Formula  Space group  Case  Method  Remark  Result
InCu3S3  R-3  -  MACE-MPA-0 (machine-learned potential)  -  heat of formation -0.25 eV per atom
beta-germanium nitride  P63/m  uniaxial strain ε = -1% along [0001]  GGA-PBE  -  calculated smallest valence-to-conduction band gap at the same k-point 1.886 eV
VMoSe2Te2  -  atomically thin sheet, at the lattice parameters of WMoSe2Te2  GGA-PBE  doubtful  vacuum work function 5.07 eV
monoclinic ZrTiNi2Si4  Pm  ε_biax = +4.5% in the (010) plane  DFT-LDA  -  volume per atom 13.9 Å^3/atom
monoclinic Ta3VO10  Pm  at the lattice parameters of Ta3NbO10  TPSS  -  calculated energy gap 1.71 eV
trigonal BaK2S2  P-3m1  uniaxially strained by +1% along [11-20], zero transverse strain  GGA-PBEsol  doubtful  m_h* (harmonic average over directions) 2.477 mₑ
orthorhombic TiTaSiGe  Pmm2  uniaxial strain ε = +1% along [010]  r²SCAN  -  length of lattice vector a 3.500 angstrom; b-axis length 7.704 angstrom; unit cell dimension c 4.714 angstrom; crystal density 8.608 g/cm^3; mean nearest-neighbor separation 2.599 angstrom; shortest Si–X distance (X in the first shell) 2.567 angstrom
orthorhombic LaZn2  Imma  ε_biax = +0.8% in the (001) plane  PET-OMAD-S (machine-learned potential)  doubtful: it relaxed to a cell whose proportions differ from the given one's by over 8%  strain-induced change in total energy 0.887 meV/atom; average in-plane stress (σ_xx + σ_yy)/2 (tensile > 0) 0.867 GPa
monoclinic Mg2VGaO5  Cc  -  PBE+U  -  volume per atom 11.1 Å^3/atom
Na2MgSi2O6  R-3  -  GGA-PBE  -  electron band mass 0.43 mₑ
CSiO4  F-43m  -  PBE+rVV10L  -  compression modulus 180 GPa
trigonal LiAgGa2Si2  P-3m1  pressure: 3 GPa  GGA-PBE  doubtful  length of lattice vector a 4.101 angstrom; unit cell dimension c 6.919 angstrom; mean nearest-neighbor separation 2.551 angstrom; shortest Ga–X distance (X in the first shell) 2.441 angstrom; longest Ga bond length in the first coordination shell 2.705 angstrom